Computed values

GGA-PBEsol gives BaAl2HfO6 (P4/mmm) a hole effective mass (harmonic mean over directions) of 1.996 m_e.